## Y2ScSbO7 (Imma, orthorhombic)
r²SCAN results
bandgap pressure coefficient αP: 31.4 meV/GPa
computed ∂Eg/∂(ln V): -5.64 eV
computed change in the smallest direct energy gap per unit volumetric strain: -5.51 eV
bulk modulus under hydrostatic loading: 179 GPa

## AuAl (P21/m)
r²SCAN results
ħω_p: 6.28 eV
r.m.s. Fermi speed: 11.1 ×10⁵ m/s
electrical resistivity times electron MFP: 14.4 ×10⁻¹⁶ Ω m²
ωp,min: 5.18 eV
ωp,max: 7.51 eV
product of resistivity and electron mean free path along the most favourable axis: 10.7 ×10⁻¹⁶ Ω m²

## Hf2PtCu (P2_1/m, monoclinic)
r²SCAN results
bulk modulus B: 163 GPa

## rhombohedral Cr2Se3 (R-3)
r²SCAN results
selenium electric field gradient (Vzz): 7.45 ×10²¹ V/m²
EFG asymmetry (Se): 0.19

## TlZnPO4 (P21)
r²SCAN results
elastic modulus c46: 2.4 GPa

## TlPH2Se2 (C2/m, monoclinic)
r²SCAN+rVV10 results
average volume of thallium atoms by Bader partitioning: 30.8 Å^3
average volume of phosphorus atoms by Bader partitioning: 11.9 Å^3
average volume of hydrogen atoms by Bader partitioning: 8.3 Å^3
average volume of selenium atoms by Bader partitioning: 34.2 Å^3

## RbLiNd2S4 (Cmcm, orthorhombic)
HSE results
remark: 4f levels left out
computed E_gap: 2.62 eV

## Ba4GaBr3 (P2/c)
r²SCAN+rVV10 results
N_5d(EF) of Ba in states/(eV·Ba atom): 0.61
N_4s(EF) of Ga in states/(eV·Ga atom): 0.006
N_4p(EF) of Ga in states/(eV·Ga atom): 1.15
N_4p(EF) of Br in states/(eV·Br atom): 0.024

## MnSn2S4 (Imma)
r²SCAN results
DOS at EF with SOC: 0.35 per eV per atom

## CsNaSiS3 (P-1, triclinic)
r²SCAN+rVV10 results
Cs 5p orbital occupancy per atom: 6.0
VBM-referenced center of mass of the occupied Cs 5p partial DOS: -7.49 eV
Si 3p orbital occupancy per atom: 2.2
S 3p orbital occupancy per atom: 4.9
VBM-referenced center of mass of the occupied S 3p partial DOS: -1.80 eV

## Cs2IrI2Br4 (I4/mmm, tetragonal)
r²SCAN+rVV10 results
computed E_gap: 0.00 eV

## CsRb2LuTe3 (C2/m, monoclinic)
r²SCAN+rVV10 results
absolute value of eQV_zz/h at the lutetium nucleus: 1145 MHz
frequency of the uppermost Lu NQR line: 245 MHz

## Mg5Ga2 (C2/c)
r²SCAN results
volume-normalised absorption cross-section of a small spherical particle in water over 400–700 nm: 8.6 μm²/μm³
volume-normalised absorption cross-section of a small spherical particle in water over 700–1350 nm: 2.8 μm²/μm³

## Y2Pd4Ga3Ge (P-4m2)
r²SCAN results
computed E_gap: 0.00 eV

## SrPd5H8 (P1, triclinic)
r²SCAN results
ΔEf: -0.21 eV/atom

## C26H42Si2 (P-1, triclinic)
r²SCAN with spin–orbit coupling results
r2SCAN+SOC band gap: 2.61 eV

## C16H15Br3S2 (P-1, triclinic)
HSE results
computed E_gap: 3.41 eV

## BaTiF6 (R-3m)
r²SCAN results
average volume per atom: 14.3 Å^3/atom

## Ba2CrN3 (P-1, triclinic)
r²SCAN results
electron effective mass at 15° from [1−1−1]: 0.77 m₀
electron effective mass at 23° from [1−11]: 1.2 m₀
electron effective mass at 22° from [11−1]: 1.3 m₀

## In4As3Te (I-42m, tetragonal)
r²SCAN+rVV10 results
average volume per atom: 31.0 Å^3/atom

## CaAgIrF6 (P-31c, trigonal)
r²SCAN results
Ag 4d orbital occupancy per atom: 9.9
VBM-referenced center of mass of the occupied Ag 4d partial DOS: -1.55 eV
Ir 5d orbital occupancy per atom: 7.0
VBM-referenced center of mass of the occupied Ir 5d partial DOS: -1.86 eV
F 2p orbital occupancy per atom: 5.7
VBM-referenced center of mass of the occupied F 2p partial DOS: -5.19 eV

## CaEuFeNbO6 (F-43m, cubic)
r²SCAN+U results
R at λ = 450 nm: 15 %
R at λ = 550 nm: 14 %
R at λ = 633 nm: 16 %
R at λ = 650 nm: 16 %

## Ca2GaSn (Amm2, orthorhombic)
r²SCAN results
average volume of calcium atoms by Bader partitioning: 16.1 Å^3
average volume of gallium atoms by Bader partitioning: 37.0 Å^3
average volume of tin atoms by Bader partitioning: 44.1 Å^3

## CuFe2H2As2O10 (P-1)
r²SCAN+U shifted to the HSE06 gap results
energy at which direct absorption first reaches 1 per micrometre: 3.35 eV
computed E_onset − Eg: 0.01 eV
energy at which direct absorption first reaches 10 per micrometre: 3.81 eV
direct-transition absorption coefficient α(589 nm): 0.00 per μm
ideal solar conversion efficiency of a 0.5 micron thick PV cell without phonon-assisted absorption: 2.0 %

## Ta2Fe3Al (P6_3/mmc, hexagonal)
r²SCAN results
elastic modulus c11: 387 GPa
elastic modulus c12: 102 GPa
elastic modulus c13: 90.8 GPa
elastic modulus c33: 356 GPa
elastic modulus c44: 77.6 GPa

## CsBBr4 (Cmcm)
r²SCAN with spin–orbit coupling results
spin-splitting energy ΔE (VB): 0.00 meV
k-linear spin-splitting coefficient of the valence band: 0.00 eV Å
conduction band spin-splitting energy: 0.00 meV
spin-splitting strength α in the conduction band: 0.00 eV Å

## Y6BiTe5 (C2/m, monoclinic)
r²SCAN+rVV10 results
wavelength of the dip in R(λ): 590 nm
dip reflectance: 15 %

## Yb5Au3 (I4/mcm)
r²SCAN results
R at λ = 450 nm: 62 %
R at λ = 550 nm: 63 %
R at λ = 633 nm: 62 %
R at λ = 650 nm: 63 %

## K2TlAs (P2_1/m, monoclinic)
r²SCAN+rVV10 results
elastic modulus c11: 31.5 GPa
elastic modulus c12: 10.9 GPa
elastic modulus c13: 10.9 GPa
elastic modulus c22: 45.3 GPa
elastic modulus c23: 14.3 GPa
elastic modulus c33: 22.6 GPa

## CsNaNbF6 (P-31c, trigonal)
r²SCAN results
average volume of cesium atoms by Bader partitioning: 37.9 Å^3
average volume of sodium atoms by Bader partitioning: 8.3 Å^3
average volume of niobium atoms by Bader partitioning: 10.7 Å^3
average volume of fluorine atoms by Bader partitioning: 17.8 Å^3

## C16H20FeLiN (P-1, triclinic)
r²SCAN+rVV10 shifted to the HSE06 gap results
refractive index n (λ → ∞): 1.74
high-frequency dielectric constant: 3.04
589 nm refractive index: 1.77
Δn(λ → ∞): 0.099
Δn(589 nm): 0.117
Abbe number: 41

## Ti3TaRu2 (P4/mmm, tetragonal)
r²SCAN results
density of electronic states at εF: 0.68 per eV per atom